CaNpCl6 (R-3)
functional: r²SCAN+rVV10 shifted to the HSE06 gap
photon energy hν at the 1 per micron onset of direct absorption: 3.61 eV
calculated absorption onset relative to the band gap: 0.11 eV
photon energy hν at the 10 per micron onset of direct absorption: 4.66 eV
optical absorption coefficient for vertical transitions at a wavelength of 589 nm: 0.00 per μm
limiting efficiency of a 0.5-micrometre-thick solar cell based on the direct absorption spectrum: 0.6 %

Zr4IrGa (I422, #97)
functional: DFT (r2SCAN)
imaginary dielectric function ε2 (interband only) at 0.5 eV: 133
imaginary dielectric function ε2 (interband only) at 0.75 eV: 85
imaginary dielectric function ε2 (interband only) at 1 eV: 57
imaginary dielectric function ε2 (interband only) at 1.25 eV: 40
imaginary dielectric function ε2 (interband only) at 1.5 eV: 26
imaginary dielectric function ε2 (interband only) at 2 eV: 18

Cu3InSe4 (I-42m)
functional: DFT (r2SCAN)
Re εr at 633 nm wavelength: 1.3
imaginary part of the dielectric constant at a wavelength of 633 nm: 0.71

Li6Zr6HCl18 (P1)
functional: DFT (r2SCAN)
elastic stiffness C44: 12.9 GPa
elastic stiffness C55: 15.2 GPa
elastic stiffness C66: 12.9 GPa
elastic stiffness C14: 0.2 GPa
elastic stiffness C15: -0.1 GPa
elastic stiffness C16: 0.2 GPa

Li7Cu2N3 (R-3m, #166)
functional: hybrid DFT (HSE06)
calculated VBM–CBM gap: 1.08 eV

MgHf2Nb (P4/mmm, #123)
functional: DFT (r2SCAN)
mean imaginary part of the interband dielectric function from 800 to 2500 nm: 29

Co4Ir (I4/m)
functional: DFT (r2SCAN)
reflectivity for light of wavelength 450 nm: 58 %
reflectivity for light of wavelength 550 nm: 64 %
reflectivity for light of wavelength 633 nm: 62 %
reflectivity for light of wavelength 650 nm: 63 %

Co3Si (I4/mcm, #140)
functional: DFT (r2SCAN)
DOS at EF: 0.75 per eV per atom

PuI2Cl6 (C2/c, #15)
functional: r²SCAN+rVV10
enthalpy of formation: -1.23 eV atom⁻¹

KScGe2O6 (C2/c, #15)
functional: DFT (r2SCAN)
me* at 11° from the ab-plane normal: 0.46 m_e
electron effective mass at 11° from the a axis: 0.55 m_e
effective electron mass in the b direction: 0.78 m_e

NaLi5F6 (C2/m, #12)
functional: DFT (r2SCAN)
electron effective mass at 15° from the a axis: 0.80 m_e
conduction-band effective mass normal to that direction: 0.81 m_e

Sc2PtSi2 (Immm)
functional: DFT (r2SCAN)
CIE 1976 lightness: 73
CIELAB a*: 1
b*: 4
C*: 4

La8RuIr2Pt (P2/m, #10)
functional: DFT (r2SCAN)
enthalpy of formation: -0.63 eV atom⁻¹

KAlP4O12 (C2/m, #12)
functional: DFT (r2SCAN)
mh* (5° from c): 5.3 m_e
hole effective mass at 5 degrees from the direction perpendicular to the bc plane: 22 m_e
effective mass of holes in the b direction: 38 m_e

NaBe2F5 (C2)
functional: DFT (r2SCAN)
mh* (5° from c): 3.3 m_e
effective mass of holes in the b direction: 5.7 m_e

NbVGa (Imma, #74)
functional: r²SCAN+SOC
magnetic anisotropy constant K: 0.026 MJ/m³
magnetic anisotropy energy (MAE): 0.0073 meV per magnetic atom